DFT (r2SCAN) run on PdNiGeSi [Pm] finished: density of states within about 0.2 eV of the Fermi level = 0.241 states/eV per atom
DFT (PBEsol) run on CoPd3Ge2Si2 [Pm] finished: density of states within about 0.2 eV of the Fermi level = 0.297 states/eV per atom
DFT (PBEsol) run on PdNiSi [P3m1], +0.5% axial strain in the [1-100] direction finished: density of states within about 0.2 eV of the Fermi level = 0.498 states/eV per atom, energy relative to the unstrained cell = 0.117 meV/atom, uniaxial stress, positive in tension = 0.491 GPa
WC run on ZrVSe2Te2, sheet (remark: doubtful) finished: density of states within about 0.2 eV of the Fermi level = 0.557 states/eV per atom
SCAN run on Sc2AgAl [F-43m] finished: density of states within about 0.2 eV of the Fermi level = 1.358 states/eV per atom, mean Fermi velocity = 1.630 10⁵ m/s
DFT (PBE) run on Pt6InBi [P4/mmm], +0.75% uniaxial strain along [001] finished: density of states within about 0.2 eV of the Fermi level = 0.435 states/eV per atom, energy relative to the unstrained cell = 0.237 meV/atom, uniaxial stress, positive in tension = 0.741 GPa
DFT (PBEsol) run on TaTi3Si3Ge [Pm] finished: density of states within about 0.2 eV of the Fermi level = 0.471 states/eV per atom
DFT (PBEsol) run on ReWS3Se, ultrathin sheet finished: density of states within about 0.2 eV of the Fermi level = 0.446 states/eV per atom
DFT (PBEsol) run on NbSi3C4 [P3m1] finished: density of states within about 0.2 eV of the Fermi level = 0.421 states/eV per atom
DFT-LDA run on TaSe2 [P63/mmc], on the lattice of TaS2 finished: density of states within about 0.2 eV of the Fermi level = 0.617 states/eV per atom
r2SCAN+rVV10 run on Ga2NP [P-3m1] finished: density of states within about 0.2 eV of the Fermi level = 0.311 states/eV per atom, mean Fermi velocity = 9.467 10⁵ m/s
DFT (r2SCAN) run on MgAg2Al [Fm-3m] finished: density of states within about 0.2 eV of the Fermi level = 0.196 states/eV per atom, mean Fermi velocity = 13.75 10⁵ m/s